Computed values

r2SCAN with HSE06 band edges gives Si(001) covered by NiSi, with interfacial Ga (remark: this method failed its lab check) an electron barrier of 0.58 eV and a hole barrier of 0.54 eV.